{"compound": "4H-SiC", "space_group": "P63mc", "system": "interstitial Co, net spin 2 μB at charge +1 and 1 μB at charge 0, in a metastable form at charge +1", "method": "r²SCAN", "remark": "one charge is never the lowest (negative U); such values missed their lab check", "free-to-bound emission linewidth at 0 K (electron capture in charge state +1) [eV]": 0.33, "PL FWHM (0 K, hole capture, initial charge 0) [eV]": 0.30}
{"compound": "C", "space_group": "Fd-3m", "system": "substitutional copper impurity (Cu_C), charge state -1, 2 unpaired electrons, free-carrier scattering neglected, defect concentration 1 × 10²⁰ cm⁻³", "method": "HSE06 (partly with r²SCAN force constants) + T-matrix and Boltzmann transport", "remark": "the same calculation in r2SCAN missed its lab check on dopants that give free carriers; leaves out scattering by the defect's spin or reorientation; rough, as its spin state depends on the k-points", "lattice contribution to the thermal conductivity at 200 K [W m-1 K-1]": 753, "lattice contribution to the thermal conductivity at 400 K [W m-1 K-1]": 428, "lattice contribution to the thermal conductivity at 600 K [W m-1 K-1]": 394}
{"compound": "complex formation in water ([Ag(H2O)5]⁺ + Cl⁻ ⇄ [AgCl(H2O)2] + 3 H2O)", "method": "ωB97M-V/C-PCM//B3LYP-D4 with no outer waters", "remark": "the same calculation in ωB97M-V/SMD missed its lab check; a structure keeps a stray imaginary mode", "log stability constant (log₁₀ K) at 25 °C": 8.8}
{"compound": "Ge(100)-(2×1) surface made up of H–Ge–Ge–OH dimers with all OH groups on one side of the row", "system": "band of the rock of CH3 bonded to N (the lower in wavenumber of 2 such; 3 modes per cell) at the reacting site after the step O-H* + Hf(NEtMe)4 → O-Hf(NEtMe)3* + HNEtMe, cell area 1.3 nm²", "method": "r²SCAN+rVV10", "remark": "the product may have lower forms", "relative contribution of the named vibration to the band [%]": 64}
{"compound": "monoclinic HfO2", "space_group": "P21/c", "system": "F on O's site next to interstitial H, charge -2, at a 4-fold site of O, C1 symmetry", "method": "r²SCAN", "length of the shortest H–Hf bond at the defect center [Å]": 1.922, "length of the shortest F–Hf bond at the defect center [Å]": 2.087, "total magnetic moment (spin contribution) [Bohr magnetons]": 0}
{"compound": "free pair of neutral aluminum and chlorine atoms", "system": "Φ = V/V_C, with V_C the bare-nucleus Coulomb repulsion, lowest electronic state found", "method": "scalar-relativistic r²SCAN", "remark": "not checked against measurements", "interatomic screening function at 1.5 Å separation": 0.00129, "interatomic screening function at 1.6 Å separation": -0.000284, "interatomic screening function at 1.8 Å separation": -0.00223}
{"compound": "initially bare RuAl(110), after adsorbing 12.0 F per nm²", "system": "1.00 nm² cell", "method": "r²SCAN+rVV10", "remark": "a rebuilt layer, which a real surface needn't reach; r2SCAN+rVV10's magnetism here may be an artefact; this method missed its lab check on level shifts", "work function Φ [eV]": 5.19, "ΔWF vs. unmodified surface [eV]": 0.36}
{"compound": "dissociation of adsorbed Hf(NH2)Cl4 into adsorbed Hf(NH)Cl4 and H on the Hf/N-terminated HfN(100) surface", "method": "rev-vdW-DF2", "remark": "this method puts whole depositions too far uphill; the program warned about an electronic state", "energy of reaction with all species adsorbed separately [eV]": -0.17}